First-principles data

With HSE06, we obtain for PbCd2ZnSe4 [Cm, #8] a total energy with respect to the Pm configuration with 62% unlike-atom pairs of -10.16 meV/atom.